Computed values

formula	space group	system	method	remark	result
gas-phase dissociative ionization e⁻ + ZnMe(OEt) → Zn(OEt)⁺ + CH3 + 2 e⁻	-	-	PBE0-D3(BJ)//ωB97X-D3(BJ)	not checked against measurements	thermodynamic threshold (T = 0 K) 11.28 eV
amorphous InGaZnO_x (In/Ga/Zn molar ratio 3/1/1)	-	O atom (bonded to 2 In, 1 Ga and 1 Zn; 3.89 Å from the defect) at interstitial H (charge +1; as a hydroxyl; nearest metals In at 2.4 Å, In at 2.5 Å, In at 2.6 Å, Ga at 3.1 Å and In at 3.1 Å)	HSE06 on r2SCAN geometries	such values missed their lab check; a learned potential made the glass; the sign means little, as η is near 1	¹⁷O NMR quadrupolar coupling parameter C_Q -1.82 MHz
H out-diffusion at the Al/Ni-terminated NiAl(110) surface	-	1.4 H atoms/nm², from its most stable site 2.15 to 4.3 Å deep to that up to 2.15 Å deep	r2SCAN+rVV10 on rescaled rev-vdW-DF2 geometries	not checked against measurements	overall activation barrier Ea (not ZPE-corrected) 0.44 eV
gas-phase ion-pair formation e⁻ + Hhfac → CF3CCHC(O)CF3⁺ (rearranged) + OH⁻ + e⁻	-	parent molecule: hexafluoroacetylacetone (enol)	ωB97M-V//ωB97X-D3(BJ)	not checked against measurements	thermodynamic threshold (T = 0 K) 11.88 eV
gaseous HfCpF	-	name: (cyclopentadienyl)fluorohafnium	PBE0-D3(BJ)//ωB97X-D3(BJ)	not checked against measurements	adiabatic ionization energy 6.40 eV; vertical EA 0.54 eV; adiabatic electron affinity (AEA) 0.55 eV; E(neutral) − E(anion) at the anion's equilibrium geometry 0.59 eV
isolated slab with 6 metal-atom layers built from bulk P42/nmc HfO2 in the (101) orientation	-	indexed on a 3.6 × 3.6 × 5.2 Å cell, bare, doped with 1 Mg for Hf and 1 O vacancy per 45 Å² cell, dopants in the outermost cation layer	one-shot HSE06 on r2SCAN+rVV10 orbitals and geometries	not checked against measurements; includes the doped film's leaving its phase; the k-mesh can miss a band edge	ionization energy of the surface near the dopants 7.38 eV; IP (far surface) 5.35 eV; electron affinity (E_vac − EC), near-dopant face 3.77 eV; electron affinity of the far surface 1.74 eV; calculated band gap Eg (counting any surface states) 3.6 eV
GaMe3 adsorbed on bare TiN(111), ending in Ti	-	coverage 1.08 per nm², intact	r2SCAN+rVV10	the slab's magnetism is unchecked; the slab's magnetism is probably much exaggerated; at best metastable, as a reacted form is lower in r2SCAN+rVV10	adsorbate charge state from Bader charge analysis (net charge, electron gain negative) -1.18 e; work function change upon adsorption -0.68 eV; absolute Hirshfeld spin moment of the adsorbate 0.52 μB
model native oxide of W: a-WO3, 4.1 OH nm⁻²	-	reaction MoCl5 → MoCl4* + Cl* at a full inhibitor layer of bis(dimethylamino)dimethylsilane (bound by SiMe2(NMe2)2 + 2 H* → SiC4H13N* + C2H7N; 2.0 per nm²), less one molecule per cell,, 1.46 nm² cell, gas at 10 Pa	transition-state theory on r2SCAN+rVV10	not checked against measurements; an unconfirmed saddle; one patch of a glass that a learned potential made; the product can fall back, so it assumes a further step that takes 1 s; with estimated vibrations	log₁₀ of the net reaction rate per surface site (s⁻¹) at 250 °C, side reactions ignored -5.0; log₁₀ of the net reaction rate per surface site (s⁻¹) at 400 °C, side reactions ignored -4.1; log₁₀ of the net reaction rate per surface site (s⁻¹) at 550 °C, side reactions ignored -5.6
amorphous In-Ga-Zn oxide (In:Ga:Zn = 5:1:3)	-	O atom (bonded to 2 In and 1 Ga; 3.39 Å from the defect) at an O vacancy holding two H (charge +2; as one H on metal and a hydroxyl; the missing O was bonded to 3 In and 1 Zn; nearest metals In at 2.0 Å, In at 2.5 Å, In at 2.6 Å, Zn at 2.6 Å and In at 3.6 Å)	LAK on r2SCAN geometries	such values missed their lab check; a learned potential made the glass	¹⁷O NMR quadrupolar coupling parameter C_Q 4.40 MHz
wurtzite GaN	P6_3mc	Tc dopant on a Ga site, overall spin moment 2 μB when the defect charge is +2, 1 μB when it is +1	r2SCAN	such values missed their lab check	emission linewidth at 0 K for electron capture by the +2 charge state 0.37 eV; emission FWHM at 0 K for hole capture in charge state +1 0.38 eV
RuOF4* + Si* -> RuOF3* + SiF* on Ru (0001)	-	-	harmonic transition-state theory on optB88-vdW//rev-vdW-DF2	the same calculation in rev-vdW-DF2 missed its lab check on barriers	log10 of the forward rate constant in s⁻¹ at 200 °C, per site at unit coverages 9.1; log10 of the forward rate constant in s⁻¹ at 300 °C, per site at unit coverages 9.8; log10 of the forward rate constant in s⁻¹ at 400 °C, per site at unit coverages 10.4; log10 of the reverse rate constant in s⁻¹ at 300 °C, per site at unit coverages -5.6
the gas-phase ion-pair formation e⁻ + Zr(CH2tBu)Cl3 → ZrCl3⁻ + CH2tBu⁺ (rearranged) + e⁻	-	-	ωB97M-V//ωB97X-D3(BJ)	not checked against measurements; a ground state's spin is unsure	thermodynamic threshold (T = 0 K) 7.85 eV
4H-SiC	-	H interstitial defect (H(i)), in the lowest form on its migration path	PBEsol	a rival form or path lies close; not checked against measurements	relaxation volume ΔV_rel of the -1 charge state, Fermi energy at the valence band edge 2.5 Å3; ΔV_rel (q = -1, EF = EC) 2.3 Å3
N* adlayer on NiSi(010) (Ni/Si termination, b < a < c)	-	1.16 nm² cell	rev-vdW-DF2	the surface itself rearranges	φ (coverage 13.9 nm⁻²) 5.51 eV; average Bader charge per adsorbate at a coverage of 13.9 nm⁻² -1.88 e
β-Ga2O3	No. 12	Ga vacancy (VGa), on the Ga site with 4 O neighbours at a mean 1.84 Å, net spin 1 μB at charge -2 and 0 μB at charge -3, in a metastable form at charge -3	HISS	one charge is never the lowest (negative U); an unsure charge correction; such values missed their lab check	vertical emission energy for radiative electron capture at charge state -2 0.91 eV; vertical photoionization energy for electron emission from charge state -3 3.74 eV
addition reaction WOCl4 + CH3OH → W(CH3O)(OH)Cl4 in the gas phase	-	-	transition-state theory with Eckart tunneling on ωB97M-V//ωB97X-D3(BJ) (ωB97X-V for some structures)	not checked against measurements; may be far slower at low pressure	log10 of the reaction efficiency k/k_coll at 100 °C in the high-pressure limit -14.3; log10 of the reaction efficiency k/k_coll at 200 °C in the high-pressure limit -12.5; log10 of the reaction efficiency k/k_coll at 300 °C in the high-pressure limit -11.2; log10 of the reaction efficiency k/k_coll at 400 °C in the high-pressure limit -10.3
gas-phase dissociative electron attachment e⁻ + Si(nPr)(OMe)3 → Si(OMe)3 + nPr⁻	-	-	PBE0-D3(BJ)//ωB97X-D3(BJ)	not checked against measurements	thermodynamic threshold (T = 0 K) 4.00 eV
cubic In1 P1	No. 216	in tension along [100], other stresses relaxed	r2SCAN	-	true tensile stress at 15% strain 11.1 GPa; true tensile stress at 17.5% strain 13.0 GPa; true tensile stress at 20% strain 14.8 GPa; true tensile stress at 22.5% strain 16.5 GPa; true tensile stress at 25% strain 18.0 GPa; true tensile stress at 27.5% strain 19.1 GPa
one Li atom on free-standing monolayer 1H-NbS2 with one S vacancy in the upper face	-	where it lands from below	rev-vdW-DF2	-	QTAIM charge of Li 0.90 e; atomic moment of lithium by Hirshfeld analysis 0.00 μB; total spin moment M_tot 0 μB; shortest Li–S distance d_min 2.36 Å
tetragonal (P42/nmc) ZrO2 with La on 12.5% of the cation sites, Ce on 6.25% of the cation sites and compensating vacancies on 3.12% of the O sites	-	stress-free, one quasi-random Zr26La4Ce2O62 cell	r2SCAN+rVV10	not checked against measurements; the tetragonal cell is distorted, and is tetragonal only on average	average ion-clamped dielectric constant ε∞ 5.12
gaseous AsH2(SiH3)	-	-	PBE0-D3(BJ)	-	r(As-H) between the central atom and the ligand 1.519 Å; r(As-Si) between the central atom and the ligand 2.365 Å; q_IAO of the central As -0.07 e; q_Bader(As), central atom 0.10 e
monoclinic Ga1 In1 O4 Zn1	No. 10	Zn vacancy (VZn), Ga and Zn ordered in rows, charge -1, spin 1/2, about Cs symmetry, nucleus: In with 6 O at 2.13 to 2.21 Å, 2.2 Å from the atom with the most spin	HSE06	this charge is never the stable one; the isotropic part lacks core polarization	smallest-magnitude principal value of the ¹¹⁵In hyperfine tensor -137 MHz; principal ¹¹⁵In hyperfine coupling constant of intermediate magnitude -138 MHz; A(¹¹⁵In) principal value (largest in magnitude) -139 MHz
β-phase Si3N4 (0001) surface with areal densities of 6.0 NH2/nm² and 6.0 NH/nm²	-	gain peak (mostly the symmetric N-H stretch of weakly hydrogen-bonded NH2 bonded to Si) in the infrared difference spectrum (after less before, reacting groups only, field normal to the surface, 20 cm-1 line width) of the step N-H* + SiMe2(NMe2)2 → N-SiMe2(NMe2)* + HNMe2, 1.5 nm² cell	r2SCAN+rVV10	such values missed their lab check in r2SCAN+rVV10; the product may have lower forms	wave number (harmonic) 3463 1/cm
tetragonal P42/nmc ZrO2 with Y and Ta substituting 6.25% and 6.25% of the cations, respectively	-	stress-free, one quasi-random Zr28Y2Ta2O64 cell	HSE06	not checked against measurements	minimum pseudocubic lattice parameter 5.085 Å; pseudocubic lattice parameter bpc, with apc ≤ bpc ≤ cpc 5.092 Å; maximum pseudocubic lattice parameter 5.216 Å